LDA run on TiTaWAl [P4mm], (110) surface, 11.5 Å film finished: density of states within about 0.2 eV of the Fermi level = 0.798 states/eV per atom
r²SCAN run on MgYAu4Zn2, (11-20) film, about 9 Å thick, with Ag for the outermost Au finished: density of states within about 0.2 eV of the Fermi level = 0.454 states/eV per atom
HISS run on Ni3P, (001)-oriented film, about 10 Å thick finished: density of states within about 0.2 eV of the Fermi level = 0.345 states/eV per atom
GGA-PBEsol run on cubic Ni3Sb [Pm-3m], (111)-oriented surface, 6.4 Å film (remark: doubtful: the average over energy may be far from the value at the Fermi level itself, and can even change the other way) finished: density of states within about 0.2 eV of the Fermi level = 0.752 states/eV per atom
HSE run on tetragonal NbSbSi [P4/nmm], (100)-oriented surface, 5.4 Å film finished: density of states within about 0.2 eV of the Fermi level = 0.432 states/eV per atom
HSE run on Al3Ir2PdZr3, (10-10)-oriented film, about 12 Å thick (on the ordered crystal's own axes), with Ti for the outermost Zr finished: density of states within about 0.2 eV of the Fermi level = 0.430 states/eV per atom
LDA run on monoclinic GaIr2Ti8 [C2/m], (110)-oriented surface, 12.3 Å film finished: density of states within about 0.2 eV of the Fermi level = 1.226 states/eV per atom
mBEEF run on tetragonal Ag2ScY3 [P4/mmm], (101)-oriented surface, 17.0 Å film finished: density of states within about 0.2 eV of the Fermi level = 1.005 states/eV per atom